Crystal; System; Theory; Remark; Activation energy Ea (reference: reactants adsorbed separately) [eV]
reaction of adsorbed MoO2I2 with adsorbed H to give adsorbed MoO2I and adsorbed HI on Mo(321) pre-covered with 10.8 H atoms per nm²; surface cell area 1.11 nm²; optB88-vdW//rev-vdW-DF2; "the same calculation in rev-vdW-DF2 missed its lab check on clean surfaces' barriers; the layer rearranges into a higher form than its reference, and a lower one may exist; it may split as it lands; the path's real top is probably higher; only an estimate, as no saddle converged"; 2.22
Langmuir–Hinshelwood step cyclo[CH(O)CHCH2CH2CHCH](a) + O(a) → cyclo[CH(O)CHCHCH2CHCH](a) + OH(a) over Rh(100); -; rev-vdW-DF2; this method missed its lab check; 1.33
Al(N(CH3)2)3* + RuCl4* → Al(N(CH3)2)3Cl* + RuCl3* on the Al/Ru-terminated RuAl(110) surface; -; r2SCAN+rVV10//rev-vdW-DF2; "the same calculation in rev-vdW-DF2 missed its lab check; the slab's lower magnetic state isn't used; further bonds break past the saddle"; 1.21
reaction HfCpCl3* + H* → HfCpCl2* + HCl* on Si-terminated HfSi(210) (axes b < c < a); -; optB88-vdW//rev-vdW-DF2; "the same calculation in rev-vdW-DF2 missed its lab check; a reactant or product has no intact minimum"; 1.99
elementary step Hf(NH)Br* + H* → Hf(NH)* + HBr* on Hf/N-terminated HfN(100); -; optB88-vdW//rev-vdW-DF2; "the same calculation in rev-vdW-DF2 missed its lab check; freeing the products takes more than this barrier; probably too high; only an estimate, as no saddle converged; a reactant or product has no intact minimum"; 3.68
reaction Ru(C6H6)(chd)* + O* → Ru(chd)* + cyclo[CH(O)CHCHCHCHCH]* on Ru(0001) precovered with 5.0 O per nm²; 1.59 nm² cell, chd: 1,3-cyclohexadiene; RPBE//rev-vdW-DF2; only an estimate, as no saddle converged; 1.48
Langmuir–Hinshelwood step cyclo[CCCH2CHCCHCH2CH](a) + O(a) → cyclo[CCCHCH2CHCCHCH](a) + OH(a) over Pt(111); -; optB88-vdW//rev-vdW-DF2; the same calculation in rev-vdW-DF2 missed its lab check; 1.55
CH3CH2C(O)CHCCCH + O → CH2CH2C(O)CHCCCH + OH reaction with all species adsorbed on Ir(100); -; r2SCAN+rVV10//rev-vdW-DF2; "the same calculation in rev-vdW-DF2 missed its lab check; a lower path, on which other bonds change too, may exist"; 1.31